Calculated properties

rhombohedral ZnTlAsSe (R3m) (lattice fixed to that of ZnInAsSe) was studied in r2SCAN, where its calculated band gap equals 0.00 eV. cubic Hf-Co compound HfCo<sub>3</sub> (Pm-3m) (lattice fixed to that of HfIr<sub>3</sub>) was studied in PBEsol, where its calculated band gap equals 0.00 eV. MgCu2GeTe4 (I-42m) (at 2 GPa) was studied in HISS, where its calculated band gap equals 1.35 eV. Within PBEsol, Pt5Zn (P4/mmm) is found to have a calculated band gap of 0.00 eV.